According to r²SCAN with semicore states, an O atom (bonded to 3 In at 2.02 to 2.12 Å) in amorphous InGaZnO4 of low density (4.75 g/cm³) (defect-free, quenched sample 4) (remark: such values missed their lab check; a learned potential made the glass) has a quadrupole coupling C_Q of ¹⁷O of 5.97 MHz.